Computed values

HgMgS2 in P3m1
functional: revPBE
hole mass (harmonic mean over directions): 0.356 m_e

Al2AsBi in P3m1
functional: PBE+D3
volume: 28 Å³/atom

SnSi7 in R3m
functional: PET-OMat-S (machine-learned potential)
lowest optical phonon at the zone centre (negative if imaginary): 58.91 cm⁻¹

MgZn2O3 in Cm, +2% (001) biaxial strain
functional: PET-OMat-S (machine-learned potential)
energy relative to the unstrained cell: 6.007 meV/atom
mean in-plane stress, positive in tension: 3.757 GPa